{"compound": "Ag3AsS4 (silver thioarsenate)", "space_group": "No. 121", "method": "r2SCAN+rVV10", "density [g/cm³]": 4.89, "cohesive energy [eV/atom]": 3.23}